1. P at a (11-24)[1-100] STGB in hcp Ru, 1.55 solute atoms per nm²: GGA-PBEsol (remark: the same calculation in r2SCAN missed its lab check) segregation energy from its most stable site in bulk Ru (negative if bound) (most stable site) -2.22 eV